Calculated properties

crystal & space group & method & result \\
\hline
monoclinic UNaGeO₅ & C2/c, #15 & r2SCAN+U shifted to the HSE06 gap & long-wavelength refractive index 1.84; ε_∞ 3.37; RI at 589 nm 1.87; long-wavelength birefringence 0.066; Δn at 589 nm 0.073; Abbe number 35 \\
rhombohedral LuKTe₂ & R3̄m, #166 & r2SCAN shifted to the HSE06 gap + spin-orbit coupling & long-wavelength refractive index 2.49; ε_∞ 6.18; RI at 589 nm 2.74; long-wavelength birefringence 0.167; Δn at 589 nm 0.288; direct-transition absorption onset at α = 1 × 10⁴ cm⁻¹ 2.83 eV \\